Simulation summary

| Compound | System | Method | Remark | Bader charge on the attacked B atom [e] | Atoms-in-molecules (AIM) net charge of the leaving oxygen [e] | q_Bader(Br of the molecule) [e] | QTAIM charge of the transferred H atom [e] |
|---|---|---|---|---|---|---|---|
| amorphous Si₂₈B₆P₄O₇₅ (BPSG, 3 B : 2 P : 14 Si) | reaction B-O + HBr → B-Br + H-O of one molecule with one B-O bond, in the reaction product of one representative 1.38 Å bond between the attacked B, bound to 3 O, and the leaving O, bridging 1 B and 1 P at 142° | r²SCAN+rVV10 | the glass is a bond-switching model | 2.25 | -1.45 | -0.61 | 0.68 |